formula  space group  system  measured  theory  computed band gap [eV]
monoclinic elemental silicon (Si)  C2/m, No. 12  -  Si (diamond-type): band gap 1.1 eV (indirect)  TPSS  0.3
w-boron nitride  -  -  BN (hexagonal, P63/mmc): band gap 5.95 eV (single crystal, direct, estimated from experiment)  HSE03  6.3
ThNi intermetallic  -  (100) thin film, ≈14 Å thick, Th → Hf substitution at the outermost Th sites  -  DFT-r2SCAN  0.0
TaVO5  Pmn21  (100) surface, 9.4 Å film  -  HSEsol  3.0
tantalum metal (Ta)  -  (110) thin film, ≈14 Å thick, Ta → Mo substitution at the outermost Ta sites  -  DFT-PBE  0.0
monoclinic ordered NbS1.25Te0.75  Cm, No. 8  -  -  PBE+D3(BJ)  0.0
rock-salt ScN  Fm-3m  (001) surface, 6.8 Å film  bulk ScN (Fm-3m): band gap 0.9 eV  rev-vdW-DF2  0.2
BiSb5Se3Te6  Cm  sheet, 2 layers  -  HSE06@PBE  0.8